formula, symmetry, theory, formation energy per atom [eV atom⁻¹]
Fe5Co2Sn, I4/mmm, GGA-PBEsol, 0.04